Computed values

Formula  Symmetry  Case  Method  Theoretical widest gap in the density of states around EF [eV]  Theoretical E_LUMO − E_HOMO [eV]
RbPS₃  Immm  Sn substitutional on P (Sn_P), 1 in 8  PBEsol  1.514  0.000